Relaxed structures from a DFT study of In on Si's site at the C core of the basal 90° Shockley partial in SiC (P63mc)

They can include metastable forms and reference structures, such as a clean host or a free molecule. Learned potentials proposed many of the starting structures, and made any amorphous part.

The defect in the dipole's cell (C448InSi447, net moment 1 μB), relaxed in r2SCAN:
896
Lattice="19.5304 -20.1947 -1.4829 17.7455 20.1947 1.5496 0 0 12.3107" pbc="T T T"
C 7.005 -2.984 -0.084
Si 5.328 -2.255 -0.103
C 19.09 -17.97 -0.037
Si 20.891 -17.346 -0.039
C 20.977 -15.452 -0.013
C 15.686 -15.423 -0.015
Si 17.463 -14.799 -0.01
Si 22.775 -14.829 -0.007
C 17.498 -12.907 0.012
C 22.812 -12.921 0.02
Si 15.737 -12.273 0.014
Si 21.042 -12.287 0.019
Si 26.385 -12.304 0.04
C 10.429 -10.415 0.025
C 15.736 -10.396 0.033
C 21.051 -10.391 0.039
C 26.394 -10.385 0.05
Si 13.963 -9.777 0.034
Si 19.273 -9.76 0.041
Si 24.617 -9.746 0.048
C 8.647 -7.953 0.006
Si 10.42 -7.355 0.039
C 31.809 -5.314 0.026
Si 6.932 -4.853 -0.032
Si 28.178 -4.584 0.035
C 33.727 -2.809 -0.009
C 28.168 -2.606 0
Si 31.961 -2.154 -0.023
C 13.942 -7.9 0.053
C 19.251 -7.863 0.061
C 24.613 -7.827 0.064
C 29.973 -7.82 0.05
Si 15.697 -7.258 0.061
Si 21.022 -7.232 0.066
Si 26.398 -7.18 0.065
C 10.411 -5.51 0.064
C 15.647 -5.376 0.086
C 20.97 -5.339 0.088
C 26.383 -5.256 0.08
Si 12.138 -4.818 0.086
Si 17.394 -4.728 0.091
Si 22.738 -4.695 0.094
C 12.083 -2.938 0.134
C 17.284 -2.836 0.115
C 22.627 -2.799 0.124
Si 15.485 -2.219 0.126
Si 20.797 -2.189 0.119
Si 26.232 -2.086 0.131
C 20.591 -0.304 0.138
Si 18.778 0.324 0.13
Si 10.314 -2.416 0.158
C 15.271 -0.336 0.151
Si 13.441 0.282 0.198
Si 24.052 0.376 0.192
C 25.863 -0.221 0.301
C 9.89 -0.598 0.448
C 8.296 -0.568 1.104
C 29.6 -0.197 1.303
C 4.425 -2.885 1.444
Si 7.886 -2.392 1.443
Si 2.704 -2.217 1.448
C 2.91 -0.323 1.408
Si 4.738 0.289 1.363
Si 31.408 0.394 1.429
C 4.884 2.181 1.408
Si 6.723 2.756 1.425
Si 18.24 -17.331 1.505
C 23.65 -15.472 1.528
C 18.324 -15.441 1.526
Si 14.834 -14.773 1.527
Si 20.109 -14.812 1.53
C 14.856 -12.893 1.549
Si 7.766 -7.349 1.539
C 7.777 -5.497 1.522
C 30.992 -2.757 1.529
Si 34.663 -2.187 1.524
Si 29.202 -2.062 1.501
C 34.864 -0.291 1.488
Si 36.674 0.334 1.499
C 10.633 2.01 1.478
C 31.581 2.278 1.499
Si 33.359 2.886 1.511
Si 28.168 3.027 1.527
C 6.816 4.678 1.49
C 28.181 4.869 1.541
Si 29.95 5.456 1.539
C 8.625 7.257 1.536
C 12.21 9.79 1.546
Si 10.43 10.44 1.542
C 15.798 12.311 1.529
C 21.098 12.282 1.534
Si 17.583 12.931 1.527
Si 22.87 12.886 1.535
Si 12.241 12.974 1.527
C 17.64 14.824 1.504
C 22.905 14.76 1.51
Si 14.096 15.484 1.501
Si 19.431 15.451 1.499
C 19.544 17.347 1.466
Si 17.803 17.995 1.468
C 20.149 -12.913 1.554
C 25.488 -12.939 1.575
Si 13.093 -12.268 1.551
Si 18.384 -12.282 1.555
Si 23.714 -12.296 1.565
C 13.088 -10.405 1.568
C 18.388 -10.394 1.575
C 23.723 -10.387 1.582
Si 11.313 -9.804 1.567
Si 16.614 -9.764 1.576
Si 21.942 -9.755 1.583
Si 27.291 -9.745 1.593
C 11.302 -7.946 1.578
C 16.589 -7.876 1.597
C 21.927 -7.85 1.602
C 27.295 -7.814 1.6
Si 13.054 -7.296 1.594
Si 18.352 -7.243 1.603
Si 23.705 -7.21 1.606
Si 29.079 -7.173 1.588
C 13.02 -5.426 1.621
C 18.298 -5.356 1.626
C 23.666 -5.309 1.627
C 29.091 -5.235 1.575
Si 9.541 -4.917 1.606
Si 14.754 -4.753 1.63
Si 20.055 -4.715 1.631
Si 30.922 -4.663 1.562
Si 25.445 -4.65 1.63
C 21.259 2.229 1.646
C 26.436 2.389 1.638
Si 12.325 2.759 1.626
Si 17.709 2.837 1.641
Si 22.99 2.881 1.645
C 12.244 4.676 1.604
C 17.622 4.726 1.611
C 22.927 4.761 1.61
Si 8.628 5.326 1.557
Si 14.021 5.33 1.602
Si 19.382 5.366 1.607
Si 24.666 5.434 1.596
C 13.998 7.243 1.577
C 19.344 7.258 1.583
C 24.646 7.301 1.578
C 29.955 7.321 1.559
Si 12.21 7.875 1.568
Si 17.56 7.88 1.578
Si 22.87 7.896 1.579
Si 28.181 7.925 1.563
C 17.552 9.772 1.557
C 22.857 9.766 1.563
Si 15.776 10.407 1.55
Si 21.088 10.397 1.556
Si 26.397 10.382 1.566
C 9.554 -3.09 1.674
C 14.659 -2.865 1.662
C 19.941 -2.821 1.655
C 25.357 -2.746 1.667
Si 12.874 -2.264 1.683
Si 18.13 -2.202 1.656
Si 23.491 -2.162 1.668
C 17.934 -0.317 1.67
C 23.235 -0.28 1.718
Si 16.115 0.309 1.683
Si 21.425 0.34 1.681
C 15.953 2.201 1.651
C 12.601 -0.393 1.76
Si 10.735 0.185 1.858
Si 26.616 0.549 1.875
Si 7.431 0.19 2.752
Si 28.841 0.556 2.813
C 5.577 -0.391 2.877
C 7.438 2.031 2.949
C 19.09 -17.97 3.042
Si 20.891 -17.346 3.042
Si 6.932 -4.851 3.046
C 7.001 -2.981 2.995
Si 5.315 -2.266 2.974
C 32.22 -0.263 2.98
Si 2.061 0.319 2.958
Si 34.029 0.352 3.023
C 2.22 2.21 2.98
C 34.196 2.24 3.048
C 29.008 2.395 3.044
Si 4.037 2.823 2.974
Si 30.769 2.95 3.045
Si 5.932 5.331 3.03
C 14.972 14.843 3.044
C 20.284 14.804 3.043
Si 22.065 15.418 3.039
Si 16.775 15.465 3.039
C 16.886 17.363 3.013
C 20.978 -15.452 3.065
C 15.686 -15.423 3.063
Si 17.463 -14.799 3.068
Si 22.775 -14.829 3.071
C 17.498 -12.907 3.09
C 22.812 -12.921 3.098
Si 15.737 -12.273 3.091
Si 21.042 -12.287 3.097
Si 26.385 -12.304 3.125
C 10.429 -10.415 3.102
C 15.736 -10.396 3.111
C 21.051 -10.391 3.117
C 26.394 -10.385 3.128
Si 13.963 -9.777 3.111
Si 19.273 -9.76 3.118
Si 24.617 -9.746 3.126
C 8.648 -7.952 3.083
C 13.942 -7.901 3.13
C 19.251 -7.863 3.139
C 24.613 -7.827 3.142
C 29.973 -7.82 3.128
Si 10.42 -7.355 3.117
Si 15.697 -7.259 3.139
Si 21.022 -7.232 3.144
Si 26.398 -7.18 3.143
C 10.412 -5.51 3.142
C 31.809 -5.314 3.104
Si 28.178 -4.584 3.113
C 33.727 -2.81 3.069
C 28.168 -2.606 3.078
Si 31.961 -2.154 3.055
C 14.942 4.709 3.149
C 25.55 4.832 3.136
C 30.811 4.818 3.072
C 9.529 4.855 3.107
Si 11.322 5.333 3.129
Si 16.712 5.352 3.145
Si 22.033 5.384 3.145
Si 27.303 5.471 3.091
C 11.332 7.257 3.109
C 16.676 7.252 3.12
C 21.999 7.268 3.122
C 27.297 7.327 3.1
Si 9.531 7.865 3.093
Si 14.886 7.872 3.114
Si 20.221 7.884 3.119
Si 25.521 7.915 3.113
C 9.537 9.797 3.082
C 14.883 9.775 3.093
C 20.208 9.767 3.098
C 25.512 9.773 3.106
Si 13.105 10.419 3.086
Si 18.437 10.403 3.092
Si 23.737 10.387 3.099
C 13.126 12.334 3.069
C 18.456 12.299 3.069
C 23.738 12.258 3.079
Si 14.919 12.944 3.065
Si 20.232 12.917 3.068
C 15.648 -5.378 3.164
C 20.97 -5.339 3.166
C 26.383 -5.256 3.157
Si 12.138 -4.817 3.164
Si 17.394 -4.728 3.169
Si 22.738 -4.695 3.172
C 12.087 -2.936 3.212
C 17.285 -2.837 3.193
C 22.627 -2.799 3.202
Si 10.323 -2.395 3.238
Si 15.486 -2.22 3.204
Si 20.797 -2.189 3.197
Si 26.232 -2.086 3.208
C 15.27 -0.337 3.231
C 20.59 -0.304 3.216
Si 18.778 0.323 3.207
C 13.259 2.164 3.203
C 18.617 2.215 3.184
C 23.874 2.261 3.19
In 9.51 2.671 3.189
Si 15.024 2.814 3.185
Si 20.363 2.853 3.18
Si 25.572 2.975 3.174
C 20.282 4.738 3.151
Si 13.435 0.273 3.277
Si 24.051 0.375 3.27
C 25.862 -0.221 3.379
C 9.91 -0.56 3.54
C 8.31 -0.553 4.171
C 29.599 -0.196 4.38
Si 4.74 0.289 4.444
C 4.425 -2.884 4.528
Si 7.89 -2.385 4.518
Si 2.704 -2.216 4.529
C 2.911 -0.323 4.491
Si 31.408 0.394 4.506
C 4.887 2.181 4.522
Si 6.729 2.751 4.509
C 19.544 17.347 4.546
Si 17.803 17.994 4.546
C 17.991 19.89 4.52
Si 18.239 -17.331 4.584
C 23.649 -15.471 4.608
C 18.323 -15.441 4.603
Si 14.834 -14.773 4.605
Si 20.109 -14.812 4.608
C 14.856 -12.893 4.627
C 20.149 -12.913 4.631
Si 13.092 -12.268 4.629
Si 18.384 -12.282 4.633
Si 23.712 -12.297 4.644
C 13.088 -10.405 4.646
Si 11.313 -9.804 4.644
Si 7.766 -7.349 4.616
C 7.778 -5.496 4.599
Si 30.921 -4.663 4.64
C 30.992 -2.757 4.607
Si 34.663 -2.187 4.602
Si 29.202 -2.063 4.578
C 34.864 -0.291 4.567
Si 36.674 0.334 4.578
C 31.581 2.278 4.577
Si 33.359 2.886 4.589
Si 28.168 3.027 4.604
C 6.816 4.675 4.566
C 28.181 4.869 4.619
Si 8.627 5.326 4.634
Si 29.95 5.456 4.616
C 8.624 7.258 4.649
C 29.954 7.321 4.637
Si 12.21 7.875 4.647
Si 28.181 7.925 4.641
C 12.21 9.79 4.631
C 17.551 9.771 4.634
C 22.857 9.766 4.64
Si 10.43 10.44 4.62
Si 15.776 10.407 4.628
Si 21.088 10.397 4.633
Si 26.397 10.382 4.644
C 15.798 12.311 4.607
C 21.098 12.282 4.611
Si 17.583 12.931 4.604
Si 22.87 12.887 4.613
Si 12.241 12.974 4.605
C 17.64 14.824 4.582
C 22.904 14.761 4.589
Si 14.096 15.484 4.579
Si 19.431 15.45 4.577
C 25.484 -12.944 4.654
C 18.388 -10.394 4.653
C 23.723 -10.388 4.66
Si 16.614 -9.764 4.654
Si 21.942 -9.756 4.661
Si 27.291 -9.746 4.671
C 11.303 -7.946 4.656
C 16.589 -7.876 4.675
C 21.928 -7.85 4.68
C 27.295 -7.815 4.678
Si 13.054 -7.296 4.671
Si 18.352 -7.243 4.681
Si 23.706 -7.211 4.684
Si 29.079 -7.174 4.666
C 13.021 -5.426 4.699
C 18.298 -5.356 4.704
C 23.666 -5.31 4.705
C 29.091 -5.235 4.653
Si 9.541 -4.914 4.68
Si 14.755 -4.754 4.708
Si 20.055 -4.715 4.709
Si 25.445 -4.65 4.707
C 9.557 -3.087 4.746
C 14.661 -2.867 4.741
C 19.941 -2.821 4.733
C 25.356 -2.746 4.744
Si 18.13 -2.202 4.734
Si 23.491 -2.162 4.745
C 17.934 -0.318 4.748
C 15.954 2.201 4.73
C 21.259 2.229 4.724
C 26.436 2.389 4.715
Si 17.709 2.837 4.718
Si 22.99 2.881 4.722
C 12.242 4.672 4.68
C 17.623 4.726 4.689
C 22.927 4.761 4.688
Si 14.02 5.329 4.681
Si 19.382 5.366 4.685
Si 24.666 5.434 4.673
C 13.998 7.242 4.657
C 19.344 7.258 4.661
C 24.646 7.301 4.655
Si 17.56 7.879 4.656
Si 22.87 7.896 4.657
Si 12.877 -2.268 4.762
C 12.606 -0.4 4.847
C 23.235 -0.28 4.796
Si 16.116 0.309 4.761
Si 21.425 0.34 4.759
Si 12.34 2.755 4.759
C 10.653 2.01 4.923
Si 10.742 0.163 5.004
Si 26.616 0.549 4.952
Si 7.498 0.208 5.819
Si 28.841 0.556 5.89
Si 5.33 -2.254 6.05
C 5.613 -0.362 5.951
Si 2.061 0.321 6.038
C 7.685 2.103 6.036
C 19.089 -17.969 6.121
Si 20.89 -17.345 6.121
C 20.977 -15.45 6.144
C 15.686 -15.423 6.14
Si 17.462 -14.799 6.145
Si 22.775 -14.827 6.15
Si 6.933 -4.852 6.122
C 7.007 -2.981 6.07
C 33.727 -2.809 6.147
Si 31.961 -2.154 6.132
C 32.219 -0.263 6.058
Si 34.028 0.353 6.101
C 2.217 2.212 6.064
C 34.196 2.24 6.126
C 29.008 2.395 6.121
Si 4.033 2.824 6.059
Si 30.768 2.951 6.123
C 30.811 4.818 6.15
Si 5.931 5.328 6.105
C 13.126 12.334 6.148
C 18.456 12.299 6.147
Si 14.919 12.945 6.143
Si 20.232 12.918 6.146
C 14.972 14.843 6.122
C 20.284 14.805 6.122
Si 22.066 15.419 6.12
Si 16.775 15.465 6.117
C 16.886 17.363 6.091
C 17.497 -12.907 6.167
C 22.811 -12.921 6.177
Si 15.737 -12.273 6.169
Si 21.041 -12.287 6.175
Si 26.389 -12.318 6.199
C 10.429 -10.416 6.18
C 15.736 -10.396 6.189
C 21.051 -10.39 6.195
C 26.399 -10.396 6.206
Si 13.963 -9.777 6.189
Si 19.273 -9.76 6.196
Si 24.62 -9.751 6.203
C 8.647 -7.953 6.161
C 13.942 -7.901 6.208
C 19.251 -7.863 6.217
C 24.615 -7.83 6.219
C 29.973 -7.821 6.207
Si 10.42 -7.355 6.194
Si 15.697 -7.258 6.217
Si 21.023 -7.232 6.222
Si 26.399 -7.182 6.221
C 10.411 -5.51 6.218
C 15.647 -5.377 6.243
C 20.97 -5.339 6.244
C 26.383 -5.257 6.235
C 31.809 -5.313 6.182
Si 12.139 -4.819 6.242
Si 17.394 -4.728 6.247
Si 28.178 -4.584 6.19
C 28.168 -2.606 6.155
Si 9.577 2.676 6.248
C 9.532 4.626 6.19
C 14.947 4.711 6.227
C 20.283 4.738 6.229
C 25.55 4.832 6.213
Si 11.322 5.293 6.205
Si 16.714 5.354 6.223
Si 22.033 5.384 6.223
Si 27.303 5.471 6.169
C 11.311 7.226 6.185
C 16.677 7.253 6.199
C 21.999 7.268 6.199
C 27.297 7.327 6.178
Si 9.529 7.876 6.175
Si 14.887 7.871 6.192
Si 20.221 7.885 6.196
Si 25.521 7.916 6.19
C 9.539 9.8 6.163
C 14.884 9.774 6.171
C 20.208 9.767 6.176
C 25.512 9.773 6.184
Si 13.106 10.419 6.166
Si 18.438 10.403 6.169
Si 23.738 10.387 6.176
C 23.739 12.258 6.157
Si 22.738 -4.695 6.25
C 12.086 -2.939 6.291
C 17.285 -2.837 6.272
C 22.627 -2.799 6.28
Si 10.319 -2.415 6.321
Si 15.487 -2.22 6.282
Si 20.797 -2.189 6.275
Si 26.232 -2.087 6.286
C 15.274 -0.337 6.312
C 20.591 -0.304 6.294
Si 18.778 0.323 6.285
Si 24.051 0.376 6.347
C 13.297 2.169 6.3
C 18.618 2.215 6.262
C 23.874 2.261 6.267
Si 15.045 2.818 6.273
Si 20.363 2.853 6.258
Si 25.573 2.975 6.252
Si 13.445 0.277 6.358
C 25.863 -0.221 6.456
C 9.9 -0.594 6.625
C 8.308 -0.566 7.255
C 29.598 -0.197 7.458
Si 4.757 0.293 7.518
C 4.431 -2.877 7.602
Si 7.887 -2.394 7.598
Si 2.709 -2.214 7.604
C 2.922 -0.319 7.565
C 34.864 -0.291 7.645
Si 31.407 0.395 7.584
C 4.929 2.183 7.582
Si 6.78 2.764 7.585
C 6.819 4.676 7.645
C 19.545 17.348 7.625
Si 17.803 17.995 7.625
C 17.991 19.891 7.599
Si 18.236 -17.33 7.66
C 23.653 -15.471 7.684
C 18.322 -15.44 7.681
Si 14.834 -14.773 7.683
Si 20.108 -14.81 7.685
C 14.856 -12.893 7.705
C 20.148 -12.912 7.709
C 25.486 -12.945 7.73
Si 13.092 -12.268 7.707
Si 18.383 -12.281 7.71
Si 23.713 -12.297 7.721
C 13.088 -10.405 7.724
C 18.387 -10.393 7.73
C 23.725 -10.389 7.738
Si 11.313 -9.804 7.722
Si 16.614 -9.763 7.732
Si 21.943 -9.756 7.738
Si 27.292 -9.75 7.748
C 11.302 -7.946 7.733
Si 7.765 -7.35 7.694
Si 13.054 -7.296 7.749
Si 29.079 -7.174 7.744
C 7.776 -5.498 7.677
C 29.09 -5.235 7.731
Si 30.921 -4.662 7.717
C 30.991 -2.757 7.684
Si 34.663 -2.186 7.68
Si 29.202 -2.063 7.656
Si 36.674 0.335 7.656
C 31.58 2.278 7.654
Si 33.358 2.887 7.666
Si 28.168 3.027 7.682
C 28.181 4.869 7.697
Si 8.632 5.283 7.71
Si 29.95 5.456 7.694
C 8.636 7.221 7.71
C 13.995 7.239 7.733
C 19.344 7.259 7.739
C 24.646 7.301 7.733
C 29.955 7.321 7.714
Si 12.204 7.862 7.723
Si 17.561 7.88 7.734
Si 22.87 7.896 7.734
Si 28.181 7.925 7.718
C 12.208 9.781 7.706
C 17.552 9.772 7.712
C 22.857 9.766 7.718
Si 10.431 10.44 7.699
Si 15.777 10.407 7.706
Si 21.089 10.397 7.711
Si 26.397 10.382 7.721
C 15.799 12.311 7.685
C 21.099 12.283 7.689
Si 17.583 12.931 7.682
Si 22.871 12.887 7.691
Si 12.242 12.975 7.683
C 17.64 14.825 7.66
C 22.906 14.761 7.667
Si 14.096 15.484 7.657
Si 19.431 15.451 7.656
C 16.589 -7.875 7.753
C 21.928 -7.851 7.757
C 27.296 -7.818 7.756
Si 18.352 -7.243 7.759
Si 23.707 -7.213 7.762
C 13.02 -5.426 7.777
C 18.298 -5.355 7.782
C 23.667 -5.31 7.782
Si 9.54 -4.921 7.76
Si 14.753 -4.751 7.786
Si 20.055 -4.715 7.787
Si 25.445 -4.65 7.785
C 9.552 -3.098 7.828
C 14.655 -2.861 7.819
C 19.941 -2.821 7.811
C 25.357 -2.746 7.822
Si 12.868 -2.259 7.839
Si 18.13 -2.202 7.812
Si 23.492 -2.162 7.823
C 17.935 -0.317 7.827
Si 16.118 0.309 7.841
Si 21.427 0.34 7.836
C 10.515 2.082 7.839
C 15.964 2.201 7.814
C 21.26 2.229 7.801
C 26.436 2.389 7.793
Si 12.315 2.762 7.807
Si 17.716 2.838 7.8
Si 22.991 2.881 7.8
C 12.242 4.67 7.758
C 17.624 4.727 7.767
C 22.927 4.762 7.765
Si 14.024 5.328 7.758
Si 19.384 5.367 7.763
Si 24.666 5.434 7.751
C 12.586 -0.379 7.921
C 23.236 -0.28 7.874
Si 26.615 0.549 8.03
Si 10.705 0.184 8.056
Si 7.494 0.206 8.902
C 5.614 -0.361 9.03
Si 28.841 0.556 8.969
C 7.006 -2.983 9.15
Si 5.33 -2.253 9.129
C 32.219 -0.263 9.135
Si 2.067 0.322 9.112
C 7.682 2.104 9.12
C 2.23 2.213 9.135
Si 4.053 2.825 9.129
C 19.088 -17.969 9.194
Si 20.889 -17.345 9.192
C 20.977 -15.45 9.219
C 15.686 -15.423 9.218
Si 17.462 -14.799 9.223
Si 22.774 -14.827 9.226
C 17.497 -12.907 9.245
Si 15.737 -12.273 9.247
C 8.648 -7.953 9.239
Si 6.932 -4.853 9.201
C 33.727 -2.809 9.224
C 28.168 -2.606 9.233
Si 31.96 -2.154 9.21
Si 34.028 0.353 9.178
C 34.194 2.241 9.203
C 29.008 2.396 9.199
Si 30.768 2.951 9.201
C 30.811 4.818 9.228
Si 5.932 5.329 9.186
Si 27.303 5.471 9.247
Si 9.531 7.862 9.249
C 9.538 9.791 9.237
C 14.884 9.773 9.248
Si 13.106 10.416 9.241
Si 18.438 10.404 9.247
C 13.126 12.331 9.224
C 18.457 12.3 9.225
C 23.738 12.257 9.235
Si 14.919 12.944 9.22
Si 20.233 12.919 9.223
C 14.972 14.843 9.199
C 20.286 14.807 9.199
Si 22.068 15.422 9.196
Si 16.775 15.465 9.195
C 16.886 17.364 9.169
C 22.811 -12.92 9.253
Si 21.041 -12.287 9.252
Si 26.389 -12.318 9.277
C 10.429 -10.415 9.258
C 15.736 -10.396 9.266
C 21.051 -10.39 9.272
C 26.399 -10.395 9.283
Si 13.963 -9.777 9.267
Si 19.273 -9.76 9.274
Si 24.62 -9.75 9.281
C 13.942 -7.901 9.286
C 19.251 -7.863 9.294
C 24.615 -7.83 9.297
C 29.973 -7.821 9.282
Si 10.421 -7.357 9.272
Si 15.697 -7.257 9.295
Si 21.023 -7.232 9.299
Si 26.399 -7.182 9.298
C 10.413 -5.513 9.296
C 15.646 -5.375 9.32
C 20.971 -5.339 9.321
C 26.383 -5.257 9.312
C 31.809 -5.313 9.259
Si 12.138 -4.818 9.319
Si 17.393 -4.727 9.325
Si 22.739 -4.695 9.328
Si 28.178 -4.584 9.268
C 17.282 -2.835 9.349
C 18.624 2.215 9.34
C 23.874 2.262 9.345
Si 9.55 2.69 9.303
Si 15.031 2.816 9.341
Si 20.367 2.853 9.336
Si 25.573 2.975 9.33
C 9.528 4.628 9.273
C 14.943 4.709 9.304
C 20.284 4.738 9.306
C 25.55 4.832 9.291
Si 11.323 5.292 9.288
Si 16.714 5.353 9.3
Si 22.034 5.385 9.3
C 11.313 7.22 9.265
C 16.675 7.252 9.276
C 22 7.268 9.277
C 27.297 7.327 9.256
Si 14.885 7.871 9.269
Si 20.222 7.885 9.274
Si 25.521 7.915 9.268
C 20.209 9.768 9.253
C 25.512 9.773 9.261
Si 23.737 10.387 9.254
C 12.084 -2.935 9.368
C 22.627 -2.799 9.357
Si 10.317 -2.41 9.393
Si 15.483 -2.218 9.36
Si 20.798 -2.189 9.352
Si 26.233 -2.087 9.364
C 15.266 -0.334 9.387
C 20.592 -0.305 9.371
Si 13.432 0.279 9.434
Si 18.781 0.324 9.363
Si 24.052 0.376 9.425
C 13.26 2.17 9.358
C 25.864 -0.221 9.534
C 9.897 -0.581 9.691
C 8.306 -0.563 10.334
C 29.598 -0.196 10.536
C 2.921 -0.319 10.643
Si 4.755 0.293 10.598
Si 18.239 -17.331 10.737
C 4.43 -2.877 10.68
Si 7.888 -2.393 10.676
Si 2.708 -2.214 10.682
Si 29.202 -2.063 10.734
C 34.864 -0.291 10.721
Si 36.674 0.335 10.731
Si 31.407 0.395 10.662
C 4.928 2.183 10.659
C 31.58 2.278 10.732
Si 6.779 2.764 10.672
Si 33.358 2.887 10.744
C 6.818 4.676 10.725
C 17.641 14.825 10.737
C 22.905 14.762 10.744
Si 14.096 15.484 10.735
Si 19.432 15.452 10.733
C 19.547 17.349 10.701
Si 17.805 17.995 10.701
C 17.995 19.891 10.675
C 23.649 -15.471 10.759
C 18.323 -15.441 10.758
Si 14.834 -14.773 10.761
Si 20.109 -14.812 10.762
C 14.856 -12.893 10.782
C 20.149 -12.913 10.787
C 25.483 -12.942 10.806
Si 13.092 -12.268 10.784
Si 18.383 -12.282 10.788
Si 23.711 -12.296 10.798
C 13.088 -10.405 10.801
C 18.388 -10.394 10.808
C 23.723 -10.388 10.815
Si 11.313 -9.804 10.8
Si 16.614 -9.763 10.809
Si 21.942 -9.756 10.815
Si 27.291 -9.746 10.826
C 11.302 -7.946 10.811
C 16.589 -7.875 10.83
C 21.928 -7.85 10.835
C 27.295 -7.815 10.833
Si 7.766 -7.351 10.771
Si 13.054 -7.296 10.827
Si 18.352 -7.243 10.836
Si 23.706 -7.211 10.839
Si 29.079 -7.174 10.821
C 7.777 -5.499 10.754
C 29.091 -5.235 10.808
Si 9.54 -4.921 10.835
Si 30.921 -4.663 10.795
C 30.991 -2.757 10.762
Si 34.663 -2.186 10.757
Si 28.168 3.027 10.76
C 12.242 4.672 10.838
C 17.624 4.727 10.844
C 22.927 4.762 10.843
C 28.181 4.869 10.774
Si 8.631 5.283 10.797
Si 14.024 5.329 10.837
Si 19.384 5.367 10.84
Si 24.666 5.434 10.829
Si 29.95 5.456 10.772
C 8.636 7.222 10.785
C 13.995 7.24 10.811
C 19.344 7.259 10.816
C 24.646 7.301 10.811
C 29.955 7.321 10.792
Si 12.204 7.863 10.803
Si 17.561 7.88 10.811
Si 22.87 7.896 10.812
Si 28.181 7.925 10.796
C 12.208 9.781 10.782
C 17.552 9.772 10.789
C 22.857 9.765 10.796
Si 10.431 10.44 10.774
Si 15.777 10.407 10.783
Si 21.089 10.397 10.789
Si 26.397 10.382 10.799
C 15.799 12.311 10.762
C 21.099 12.283 10.767
Si 17.583 12.931 10.76
Si 22.87 12.887 10.768
Si 12.242 12.975 10.759
C 13.02 -5.426 10.854
C 18.297 -5.355 10.859
C 23.666 -5.31 10.86
Si 14.752 -4.751 10.864
Si 20.055 -4.715 10.864
Si 25.445 -4.65 10.863
C 9.553 -3.096 10.9
C 14.654 -2.86 10.896
C 19.941 -2.821 10.888
C 25.357 -2.746 10.9
Si 12.866 -2.258 10.918
Si 18.13 -2.202 10.889
Si 23.492 -2.162 10.901
C 17.935 -0.317 10.902
Si 16.117 0.31 10.916
Si 21.427 0.34 10.914
C 10.51 2.086 10.86
C 15.962 2.202 10.879
C 21.26 2.229 10.88
C 26.436 2.389 10.871
Si 12.312 2.765 10.882
Si 17.714 2.838 10.872
Si 22.991 2.881 10.878
C 12.582 -0.377 11
C 23.236 -0.28 10.951
Si 10.7 0.188 11.131
Si 26.616 0.549 11.108
Si 7.49 0.207 11.986
Si 28.841 0.556 12.047
C 5.609 -0.363 12.11
C 32.22 -0.263 12.213
Si 2.06 0.321 12.188
C 7.68 2.103 12.201
C 2.215 2.212 12.205
Si 4.03 2.825 12.198
C 16.886 17.364 12.245
Si 34.029 0.353 12.255
C 34.196 2.24 12.28
C 29.008 2.395 12.277
Si 30.768 2.951 12.279
C 30.811 4.818 12.306
Si 5.93 5.33 12.267
Si 27.303 5.471 12.324
C 11.311 7.228 12.344
C 27.297 7.327 12.333
Si 9.529 7.876 12.322
Si 14.887 7.872 12.347
Si 25.521 7.915 12.346
C 9.539 9.801 12.311
C 14.884 9.775 12.325
C 20.208 9.767 12.331
C 25.512 9.773 12.339
Si 13.106 10.419 12.317
Si 18.438 10.404 12.325
Si 23.737 10.387 12.332
C 13.126 12.334 12.3
C 18.456 12.3 12.302
C 23.738 12.257 12.312
Si 14.919 12.945 12.297
Si 20.233 12.918 12.301
C 14.972 14.843 12.277
C 20.286 14.806 12.277
Si 22.068 15.422 12.274
Si 16.775 15.465 12.272
C 13.29 2.174 12.418
C 18.618 2.215 12.417
C 23.875 2.261 12.423
Si 9.573 2.679 12.366
Si 15.041 2.819 12.41
Si 20.363 2.853 12.413
Si 25.573 2.975 12.408
C 9.531 4.629 12.354
C 14.947 4.712 12.381
C 20.283 4.738 12.384
C 25.55 4.832 12.369
Si 11.322 5.296 12.37
Si 16.714 5.355 12.377
Si 22.033 5.384 12.378
C 16.677 7.254 12.352
C 21.999 7.268 12.355
Si 20.221 7.884 12.352
C 17.991 19.89 13.751
